When Ca2PdSi2 (space group No. 12) is calculated with r2SCAN, the reflectance (λ = 450 nm) is 41 %, the reflectance (λ = 550 nm) is 40 %, the reflectance (λ = 633 nm) is 40 % and the reflectance (λ = 650 nm) is 40 %. When Sc2OsPt (space group Fm-3m) is calculated with r2SCAN, the reflectance (λ = 450 nm) is 39 %, the reflectance (λ = 550 nm) is 46 %, the reflectance (λ = 633 nm) is 61 % and the reflectance (λ = 650 nm) is 64 %.